B2GP-PLYP-D3(BJ)//ωB97X-D3(BJ) gives gaseous Mo(NtBu)H⁻ (triplet, anion of: (tert-butylimido)hydridomolybdenum) (remark: the singlet is spin-contaminated, so the true gap is probably about twice this; a ground state's spin is unsure; spin-contaminated) an electronic energy of the singlet relative to the triplet of 0.20 eV.
r2SCAN+rVV10 predicts that an AbbA BccB-stacked parallel InSe bilayer (compressive normal stress of 1 GPa across the layers, letters run bottom to top, capital letters denote anions) (remark: not checked against measurements) has a valence band maximum relative to the vacuum above (at 0.19 of the way from Γ to K) of -5.867 eV, a share of the valence band maximum on layer 1 from the bottom of 50 %, a share of the valence band maximum on layer 2 from the bottom of 50 %, a conduction band minimum relative to the vacuum above (at Γ) of -4.412 eV, a share of the conduction band minimum on layer 1 from the bottom of 48 % and a share of the conduction band minimum on layer 2 from the bottom of 52 %.
CCSD(T)//PBE0-D3(BJ) predicts that the gas-phase reaction GaMe(OH)2 → Ga(OH)2 + Me (remark: not checked against measurements) has a bond dissociation enthalpy at 298 K of 323.4 kJ/mol.
r2SCAN+rVV10 predicts that magnesium cluster containing 6 atoms, supported on tungsten(110) (unreacted on the surface) (remark: this method missed its lab check; a larger cell may hold a lower, longer shape) has an energy of the heaped or upright form less the flat-lying form of 1.58 eV.
LAK on r2SCAN geometries gives a Zn atom (bonded to 4 O; 3.54 Å from the defect) at interstitial H (charge -1; as a hydroxyl; nearest metals Zn at 2.4 Å, In at 2.6 Å, In at 2.6 Å, In at 2.9 Å and Zn at 3.2 Å) in low-density amorphous InGaZnO4 (4.75 g/cm³) (remark: such values missed their lab check; a learned potential made the glass; it may ionize in a larger cell; metals trap two of the electrons, and in HSE06 such forms are almost never as stable as charge +1) a quadrupole coupling C_Q of ⁶⁷Zn of -21.1 MHz.
RPBE + a wind-force scattering model predicts that the exchange of a host Ca atom with a neighboring Ca vacancy in CaSi (space group No. 63) (3.55 Å hop along (0, 0.28, -0.5) in fractional coordinates) (remark: the same calculation in r2SCAN missed its lab check; the calculated sign isn't robust) has an electron-wind coefficient K, the wind's effective charge times the resistivity (negative if pushed along the electron flow) (current along the jump) of 46 μΩ cm.
ωB97M-V//ωB97X-D3(BJ) predicts that dissociative electron attachment to gas-phase TiH2F2 yielding TiHF2⁻ + H (remark: not checked against measurements) has a thermochemical threshold energy at 0 K of 1.19 eV.
LAK gives Al3B2Ru4 (space group No. 123) (structure optimized with r2SCAN) a ballistic conductance per area (across the (001) plane) of 0.443 ×10¹⁵ S/m², a ballistic conductance per area (across the (100) plane) of 0.253 ×10¹⁵ S/m², a ballistic conductance per area (across the (110) plane) of 0.260 ×10¹⁵ S/m², a ballistic conductance per area (across the (101) plane) of 0.429 ×10¹⁵ S/m² and a ballistic conductance per area (across the (111) plane) of 0.416 ×10¹⁵ S/m².
r2SCAN gives a Si dangling bond (backed by two Si and one O) with B in place of the Si near the interface of Al2O3 on Si(001) (d = 0.6 Å into Si, interface 2: lower Si(001)/Al2O3) (remark: one site in one model; shallow levels aren't counted) a stable charge across the gap of Si of 0.00 e.
PBEsol predicts that Mg/O co-substituted zinc-blende Al0.75Sc0.25N with cation-site Mg and anion-site O fractions of 2.08% and 2.08% respectively (stress-free, Al35Sc12MgN47O SQS supercell, one configuration) (remark: not checked against measurements) has an energy relative to the wurtzite phase of 96.1 meV per formula unit.
HSE06 gives wurtzite Al0.75Sc0.25N with Mg on 2.08% of the cation sites and Zr on 2.08% of the cation sites (stress-free, one quasi-random Al34Sc12ZrMgN48 cell, single domain) (remark: the same calculation in r2SCAN+rVV10 missed its lab check) a piezoelectric constant d33 of 15.9 pm/V, a piezoelectric constant d31 of -5.9 pm/V, a piezoelectric constant d15 of -2.6 pm/V and a piezoelectric constant d33,f of a clamped film (along c) of 9.54 pm/V.
r2SCAN + defect scattering theory gives Ag on Si's site in CoSi2 (space group Fm-3m) (remark: not checked against measurements) a residual resistivity in the dilute limit of 19.2 μΩ cm per at.%.
RPBE//rev-vdW-DF2 predicts that N2H4 on Mo(110) with 2.7 preadsorbed CH2CHCH2 per nm² (1.12 nm² surface supercell) (remark: the same calculation in rev-vdW-DF2 missed its lab check on clean surfaces) has an adsorption energy (negative if bound) of -0.18 eV and a change in adsorption energy from the clean surface (positive if weaker) of 0.73 eV.
ωB97X-D3(BJ) gives gaseous MgCl⁺ (singlet, cation of: magnesium monochloride) a Hirshfeld charge on the Mg atom of 1.21 e and a Hirshfeld charge on the Cl atom of -0.21 e.
r2SCAN+rVV10//rev-vdW-DF2 gives cyclo[CCCHCHCH] adsorbed on Si-terminated PtSi(011) (axes b < a < c) (remark: the same calculation in rev-vdW-DF2 missed its lab check) a formation energy (against CH4(g) and H2(g)) of 6.65 eV.
ωB97X-D3(BJ) gives gaseous MoCl2(CO) (name: carbonyldichloromolybdenum) (remark: a ground state's spin is unsure) a Mo-Cl distance (center to ligand) of 2.303 Å, a Mo-C distance of 2.045 Å, a smallest C-Mo-Cl angle of 108 degrees, a largest C-Mo-Cl angle of 110 degrees and a Cl-Mo-Cl angle of 142 degrees.
DD-PBE0 gives N on O's site in amorphous Ga-Zn oxide (Ga:Zn = 1:1) (at an O site originally bonded to Ga at 1.91 Å, Zn at 1.98 Å, Zn at 2.00 Å, Zn at 2.02 Å, Fermi level at the conduction band minimum, against ½N2 and ½O2) (remark: a learned potential made the glass; not checked against measurements, and a related check on crystals missed; a single hole may be bound too weakly; one site in one model) a formation energy (charge 0) of 4.92 eV.
harmonic transition-state theory on r2SCAN+rVV10//rev-vdW-DF2 gives the reaction CH3CHCH* → CH3CCH* + H* on Rh(211) (remark: the same calculation in rev-vdW-DF2 missed its lab check on barriers; the slab's lower magnetic state isn't used) a log10 of the forward rate constant in s⁻¹ (200 °C) of 11.4, a log10 of the forward rate constant in s⁻¹ (300 °C) of 11.6, a log10 of the forward rate constant in s⁻¹ (400 °C) of 11.8 and a log10 of the backward rate constant in s⁻¹ (300 °C, per site at unit coverages) of 4.7.
HSE06 predicts that defect complex of an oxygen vacancy and an added fluorine atom near the a-Al2O3/a-InGaZnO4 heterointerface (0.4 Å into the a-Al2O3 from interface 2) (remark: one site in one model; not checked against measurements) has a binding energy (positive if bound) relative to a free F atom (charge +1 before and after) of 6.34 eV.
rev-vdW-DF2 predicts that Hf substituting for one Si atom 4.2 Å beneath the Ru/Si-terminated (110) surface of CsCl-type RuSi (remark: this method missed its lab check on pure metals) has a substitution energy (Hf taken from solid Hf, Si returned to solid Si) of -0.46 eV.
r2SCAN+rVV10 predicts that a free-standing (111) film of 5 cation layers cut from monoclinic (P21/c) HfO2 (with 6 H2O taken up on each face per 49 Å² cell) (remark: not checked against measurements) has a mean bond length in cation layer 1 (counted from the surface, mean of both faces) of 2.128 Å, a mean bond length in cation layer 2 (counted from the surface, mean of both faces) of 2.121 Å and a mean bond length in cation layer 3 (counted from the surface, mean of both faces) of 2.123 Å.
PBEsol predicts that a rocksalt MgO/BeO (001) superlattice (3 and 1 cation planes in turn, stress-free, space group P21, pseudocubic axes a ≤ b, single domain at 0 K and fixed strain) (remark: not checked against measurements; functionals give different space groups; r2SCAN+rVV10 misses the rise in permittivity seen in real (Be,Mg)O films) has a permittivity between fields of ±1 MV/cm (normal to the layers) of 17.8, a polarization induced by 1 MV/cm (normal to the layers) of 1.49 μC/cm² and an energy density stored at 1 MV/cm (normal to the layers) of 0.74 J/cm³.
harmonic transition-state theory on r2SCAN+rVV10//rev-vdW-DF2 gives the reaction Mo(NH3)Cl5* → MoCl5* + NH3* on Mo/N-terminated β-Mo2N(001) (remark: the same calculation in rev-vdW-DF2 missed its lab check on barriers; may include the slab's own magnetism; the program warned about an electronic state; only an estimate, as no saddle converged) a log10 of the backward rate constant in s⁻¹ (300 °C, per site at unit coverages) of -9.3.
HSE06 on r2SCAN geometries gives an In atom (neighbours O at 2.03, 2.04, 2.15 and 2.17 Å; nearest metal In at 3.07 Å; 2.57 Å from the defect) at an O vacancy (charge +1; the missing O was bonded to 2 In and 1 Zn; nearest metals In at 1.6 Å, Zn at 2.1 Å, In at 2.5 Å, In at 2.6 Å and Zn at 2.7 Å) in amorphous InZnO_x (In/Zn = 5/1) (remark: not checked against measurements; a learned potential made the glass; it may ionize in a larger cell; this method's Ga and In couplings were 30 to 70% too small in two measured radicals; the isotropic part lacks core polarization; this form is never the stable one in HSE06) an isotropic ¹¹⁵In hyperfine coupling of 386 MHz, a principal ¹¹⁵In hyperfine value (smallest in size) of 367 MHz, a principal ¹¹⁵In hyperfine value (middle in size) of 373 MHz and a principal ¹¹⁵In hyperfine value (largest in size) of 417 MHz.
r2SCAN predicts that polar orthorhombic (Pca21) HfO2 with Ce on 12.5% of the cation sites ((111) film at +2% biaxial strain, one quasi-random Hf28Ce4O64 cell) (remark: not checked against measurements) has a lattice constant a of 5.337 Å, a lattice constant b of 5.130 Å and a lattice constant c of 5.155 Å.
HSE06 on r2SCAN geometries gives an O atom (bonded to 3 In and 1 Zn; 3.32 Å from the defect) at an O vacancy (charge +2; the missing O was bonded to 3 In and 1 Ga; nearest metals Ga at 2.1 Å, In at 2.5 Å, In at 2.5 Å, In at 2.7 Å and In at 3.3 Å) in a-InGaZnO (In:Ga:Zn = 3:1:1) (remark: such values missed their lab check; a learned potential made the glass) a quadrupole coupling C_Q of ¹⁷O of 3.00 MHz.
LAK on r2SCAN geometries predicts that a Zn atom (bonded to 4 O; 3.46 Å from the defect) at interstitial H (charge -1; as a hydroxyl; nearest metals Zn at 2.4 Å, In at 2.5 Å, In at 2.6 Å, In at 2.9 Å and In at 3.1 Å) in amorphous In-Ga-Zn oxide (In:Ga:Zn = 5:1:3) (remark: such values missed their lab check; a learned potential made the glass; it may ionize in a larger cell; metals trap two of the electrons, and in HSE06 such forms are almost never as stable as charge +1; includes a lasting rearrangement of the glass) has a quadrupole coupling C_Q of ⁶⁷Zn of -15.8 MHz.
ωB97M-V//ωB97X-D3(BJ) predicts that the gas-phase dissociation SbH2(NEtMe)⁺ → SbH(NEtMe)⁺ + H (remark: not checked against measurements; the ion is at best metastable) has a dissociation energy at 0 K of 1.83 eV.
ωB97M-V/C-PCM//B3LYP-D4 gives the wet-etch step in which aqueous OH⁻ breaks the Si-O bond of the SiO2 cluster model SiF3-OSi(OH)2F (1 M etchant, 3 more waters treated explicitly, associative channel, distinct from the lowest-lying path found) (remark: this method missed its lab check; the vibrations don't confirm a saddle) a Gibbs energy barrier at 25 °C (largest rise from the reactants or any minimum reached first) of 78.0 kJ/mol.
LDA predicts that tetragonal P42/nmc Hf0.5Zr0.5O2 with Ti substituting 6.25% of the cations (Hf15Zr15Ti2O64 SQS supercell, one configuration, matched to the polar phase's (001) plane at +1% biaxial strain, own lowest-energy orientation) (remark: not checked against measurements; the tetragonal cell is distorted, and is tetragonal only on average) has a shortest edge of the pseudocubic cell of 5.000 Å, a middle edge of the pseudocubic cell of 5.026 Å and a longest edge of the pseudocubic cell of 5.237 Å.
ωB97X-D3(BJ) predicts that gaseous SnH2(CF3)⁻ (singlet, anion of: dihydrido(trifluoromethyl)tin) has a zero-point energy of 0.665 eV, a lowest harmonic wavenumber of 98 cm-1 and a highest harmonic wavenumber of 1663 cm-1.
PBEsol ΔSCF on r2SCAN+rVV10 geometries predicts that a C atom (bonded to 3 H and C) of intact adsorbed BuNH2 on amorphous Al2O3 bearing 7.2 OH groups per square nanometer (surface coverage 0.90 nm⁻²) (remark: one small patch, and a learned potential made the glass; the surface is metastable, as it has a lower form) has a core-level C 1s binding energy (from the vacuum level of the adsorbate-free surface, calibrated to one measured line) of 290.11 eV.